1. rhombohedral CoIr2SeS3 in R-3m: HSE calculated band gap 1.32 eV
2. monoclinic Ga4As4H4ICl3 in Pm: r2SCAN+rVV10 shear modulus 15 GPa, Young's modulus 38 GPa
3. triclinic InBO2 in P1: r²SCAN formation energy -1.89 eV per atom
4. monoclinic ScGa3HO5 in C2/m, temperature: 300: Boltzmann equation in the hybrid HSE06 mean lattice thermal conductivity at 300 K by the Boltzmann equation in HSE06 13.01 W/(m K), lattice thermal conductivity in its worst direction at 300 K by the Boltzmann equation in HSE06 5.59 W/(m K), ratio of the best direction's lattice thermal conductivity to the worst's at 300 K by the Boltzmann equation in HSE06 4.45, mean width of the phonons, as a share of their frequency, at 300 K by the Boltzmann equation in HSE06 1.26 %, share of the lattice thermal conductivity that is tunnelling between modes at 300 K by the Boltzmann equation in HSE06 2.33 %
5. tetragonal SrBe11As2P6(105) surface in I-4m2: r2SCAN+rVV10 (remark: may be polar) surface energy 0.92 J/m²
6. triclinic Cs3AgAl4O8 in P-1: r²SCAN electronic permittivity by r2SCAN 2.76
7. monoclinic Sc4SbSeI4 in P2/m: r²SCAN formation energy -1.41 eV per atom
8. B2AsP in I-42d: r²SCAN volume 12.6 Å³ per atom